Calculations on the (100) face of Pt2PdB (Cmcm, no. 63) (5.1-Å-thick slab) with HSE yield a calculated band gap of 0.00 eV. Calculations on neutral V_Ni (next to 12 Ni) in CoNi3 (P-6m2, no. 187) (36-atom supercell) with r²SCAN (remark: doubtful) yield a net μ_spin per cell of 34.62 Bohr magnetons.